Simulation summary

bixbyite In₂O₃ [Ia3̄, #206], chromium substituting for indium (Cr_In), charge 0, spin 3/2, on the In site with 6 O at a mean 2.18 Å, about S6 symmetry | DD-PBE0 on HSE06 geometries | sum of Cr atomic spin populations 2.91 electrons | sum of In atomic spin populations 0.04 electrons | sum of O atomic spin populations 0.05 electrons
monoclinic HfO2 [P21/c], Cr on Hf's site, charge +1, spin 1/2, about C1 symmetry | r²SCAN on HSE06 geometries | sum of Cr atomic spin populations 1.15 electrons | sum of Hf atomic spin populations 0.02 electrons | sum of O atomic spin populations -0.17 electrons
alpha-GaN, chromium substituting for gallium (Cr_Ga), charge +1, spin 1, about C3v symmetry | PBEsol on HSE06 geometries | sum of Cr atomic spin populations 1.85 electrons | sum of Ga atomic spin populations 0.11 electrons | sum of N atomic spin populations 0.04 electrons